First-principles data

compound, symmetry, method, lowest optical phonon at the zone centre (negative if imaginary) [cm⁻¹]
Y2CBr2, R-3m, r²SCAN+D3(BJ), 79.53
VAl₂, P6/mmm, r2SCAN meta-GGA, -37.04